Within PBEsol, the point defect Ge_Al in gamma′-trinickel aluminide (space group #221) (25% Ge) is found to have a DOS within ~0.4 eV of EF of 0.923 states/eV per atom, a degree of spin polarisation around EF of -19.71 %, a total spin moment ms of the cell of 2.167 μB and a largest on-site spin moment of 0.196 μB.
A neutral Mn-on-Ge antisite (site 1 of 3) in La2Cu3MnGe4 (space group P-4m2) (30-atom cell) was studied in WC, where its DOS within ~0.4 eV of EF equals 0.443 states/eV per atom, its degree of spin polarisation around EF equals -6.41 %, its total spin moment ms of the cell equals 15.97 μB and its largest on-site spin moment equals 3.997 μB.